With DD-RSH-CAM, we obtain for Be at the Mo position in 2H-MoS₂ (P6₃/mmc, #194) a shortest Be–S separation, defect charge 0 of 2.02 Å, a Be dopant offset from the lattice site at q = 0 of 0.80 Å, a shortest Be–S separation, defect charge -1 of 2.02 Å, a Be dopant offset from the lattice site at q = -1 of 0.81 Å, a shortest Be–S separation, defect charge -2 of 2.03 Å and a Be dopant offset from the lattice site at q = -2 of 0.74 Å.